Formula; System; Theory; Remark; Result
bare Co(0001); "reaction Ru(EtCp)2 → C14H17Ru* + H* (by C-H scission; Ru(EtCp)2 = bis(ethylcyclopentadienyl)ruthenium) at a full inhibitor layer of acetylacetone (enol) (bound by Hacac → C5H7O2* + ½ H2; 2.7 per nm²), less one molecule per cell,, 1.47 nm² cell"; rev-vdW-DF2//r2SCAN+rVV10; "not checked against measurements; an unconfirmed saddle; the inhibitors move aside, over an unknown barrier"; "ΔE‡ relative to the separated reactants -0.09 eV; activation energy from the adsorbed state 0.75 eV; increase in TS energy caused by the inhibitor, relative to the uninhibited surface, each at its best site 0.30 eV"
amorphous Al2O3 with 7.2 OH per nm²; "reaction O-H* + Mo(NMe2)4 → O-Mo(NMe2)3* + HNMe2 (Mo(NMe2)4 = tetrakis(dimethylamido)molybdenum) at a full inhibitor layer of bis(dimethylamino)dimethylsilane (bound by SiMe2(NMe2)2 + H* → SiC4H12N* + C2H7N; 1.8 per nm²), 1.11 nm² cell"; HSE06-D3(BJ)//r2SCAN+rVV10; "not checked against measurements; from a constrained structure, not a true saddle; one patch of a glass that a learned potential made; the slab has a lower form"; "ΔE‡ relative to the separated reactants 0.39 eV; activation energy from the adsorbed state 1.07 eV; increase in TS energy caused by the inhibitor, relative to the uninhibited surface, each at its best site 1.42 eV"
bare Ru(0001); "reaction HfCl4 → HfCl3* + Cl* at a full inhibitor layer of isopropanol (bound by iPrOH → C3H7O* + ½ H2; 3.8 per nm²), 1.57 nm² cell"; rev-vdW-DF2//r2SCAN+rVV10; "not checked against measurements; the inhibitors move aside, over an unknown barrier; the top may be a constrained point on the way into the layer"; "ΔE‡ relative to the separated reactants 0.05 eV; increase in TS energy caused by the inhibitor, relative to the uninhibited surface, each at its best site 2.38 eV"
hydrogenated amorphous silicon nitride (SiN:H) with 20% H (modelled as Si44N62H26); reaction Si-H + H2 → Si-H + H2 of one molecule with one Si-H bond, mean over 3 typical bonds; PBE0-D3(BJ) on r2SCAN+rVV10 geometries; "barely checked against measurements; the glass is a bond-switching model; probably about 0.2 eV too low, to judge by coupled cluster on molecules; at some sites a higher saddle may lie on the way"; "saddle-point energy (isolated molecule + pristine glass taken as zero) 2.53 eV; transition-state energy above the molecule's lowest state beside the bond 2.45 eV"
hydrogenated a-SiC containing 42 atom % H (Si40C44H60 supercell); reaction Si-Si + HF → Si-F + H-Si of one molecule with one Si-Si bond, local geometry of one site picked for a low-lying saddle point: 2.4 Å bond from the attacked Si (bound to 3 C, 1 Si) to the leaving Si (bound to 3 C, 1 Si, angles to the bond 96°, 101° and 118°); r2SCAN on r2SCAN+rVV10 geometries; "barely checked against measurements; the glass is a bond-switching model; other bonds change too; probably about 0.2 eV too low, to judge by coupled cluster on molecules"; "saddle-point energy (isolated molecule + pristine glass taken as zero) 0.82 eV; transition-state energy above the molecule's lowest state beside the bond 1.09 eV"
Cu(111) (clean surface); "reaction [C4H9S]* + Hf(OiPr)4 → OiPr* + [C4H9S]Hf(OiPr)3* (Hf(OiPr)4 = tetraisopropoxohafnium) at a full inhibitor layer of butanethiol (bound by BuSH → C4H9S* + ½ H2; 6.1 per nm²), in-plane cell area 1.48 nm²"; r2SCAN+rVV10; "not checked against measurements; a higher saddle may lie on the way; a surface atom is drawn up, over an unknown barrier; an inhibitor lifts off the surface, over an unknown barrier; an unconfirmed saddle"; "ΔE‡ relative to the separated reactants 2.58 eV; activation energy from the adsorbed state 3.26 eV"
W(110) (clean surface); "reaction [C2H5S]* + HfCl4 → Cl* + [C2H5S]HfCl3* at a full inhibitor layer of diethyl sulfide (bound by Et2S → C2H5S* + C2H5*; 2.7 per nm²), in-plane cell area 1.48 nm²"; rev-vdW-DF2//r2SCAN+rVV10; "not checked against measurements; an unconfirmed saddle"; ΔE‡ relative to the separated reactants -0.41 eV
vitreous InGaZnO4; reaction Ga-O + H2 → Ga-H + H-O of one molecule with one Ga-O bond, at one 1.86 Å bond picked as typical, with the attacked Ga bonded to 4 O, and the leaving O to 2 Ga, 1 Zn and 1 In at angles of 83°, 98° and 116° to the bond; r2SCAN on r2SCAN+rVV10 geometries; "barely checked against measurements; a learned potential made the glass; other bonds change too; probably about 0.2 eV too low, to judge by coupled cluster on molecules; the search is unsure in glasses with a metal; reducing the cations instead may be far more favourable; the attacked bond doesn't fully break"; "saddle-point energy (isolated molecule + pristine glass taken as zero) 2.22 eV; transition-state energy above the molecule's lowest state beside the bond 1.18 eV"